tetragonal CsAmCl₃ (cesium americium chloride) (space group P4/mbm, tetragonal) by r2SCAN+rVV10 -> cell volume per atom 34 Å³/atom
CuBe2B (space group Fm-3m) by DFT (r2SCAN) -> cell volume per atom 8 Å³/atom
cubic Pd-In compound Pd₃In (space group Pm3̄m, cubic) by DFT (r2SCAN) -> cell volume per atom 16 Å³/atom
Cs2KSbF6 (space group R3m) by DFT (r2SCAN) -> cell volume per atom 21 Å³/atom